{"formula": "ordered Cd0.5Zn0.5S", "sg": "Pmn2_1, orthorhombic", "xc": "HSE06 hybrid DFT", "computed bandgap [eV]": 2.51}
{"formula": "Sn2Ag3Ge3P6", "sg": "I-43m, cubic", "xc": "GW (G₀W₀@r2SCAN)", "computed bandgap [eV]": 0.57}
{"formula": "Ta3HfLaCa3O14", "sg": "R-3m, rhombohedral", "xc": "HSE06 hybrid DFT", "computed bandgap [eV]": 4.29}
{"formula": "RbInGeCl6", "sg": "P3", "case": "no spin", "xc": "r2SCAN meta-GGA", "computed bandgap [eV]": 3.34}
{"formula": "HfZrO2", "sg": "P-6", "xc": "r2SCAN meta-GGA", "computed bandgap [eV]": 0.00}
{"formula": "Rb7Li5Cd3Mn2Fe2S14", "sg": "Cm", "xc": "HSE06 hybrid DFT", "computed bandgap [eV]": 2.07}
{"formula": "SnRhIn6Cu8O16", "sg": "P1, triclinic", "xc": "r2SCAN meta-GGA", "computed bandgap [eV]": 0.00}
{"formula": "Cu2Ge3O8", "sg": "C2/m, monoclinic", "xc": "HSE06 hybrid DFT", "computed bandgap [eV]": 3.72}
{"formula": "Cr5B", "sg": "Pmmn", "xc": "r2SCAN meta-GGA", "computed bandgap [eV]": 0.00}
{"formula": "Be2Al4GeSiN8", "sg": "P1", "xc": "G0W0 with spin-orbit coupling", "computed bandgap [eV]": 6.53}
{"formula": "CrGe4", "sg": "P-3m1, trigonal", "xc": "r2SCAN meta-GGA", "computed bandgap [eV]": 0.00}
{"formula": "BiGeSbO6", "sg": "P312", "xc": "HSE06 hybrid DFT", "computed bandgap [eV]": 3.74}
{"formula": "FeRu", "sg": "P63/mmc", "xc": "r2SCAN meta-GGA", "computed bandgap [eV]": 0.00}
{"formula": "lithium manganese silicate (Li2MnSiO4)", "sg": "Pc, monoclinic", "xc": "HSE06 hybrid DFT", "computed bandgap [eV]": 4.79}
{"formula": "Mg2SbSe3Br", "sg": "P-3m1, trigonal", "xc": "HSE06 hybrid DFT", "computed bandgap [eV]": 1.50}
{"formula": "RuY3Sb6", "sg": "P1, triclinic", "xc": "r2SCAN+rVV10", "computed bandgap [eV]": 0.00}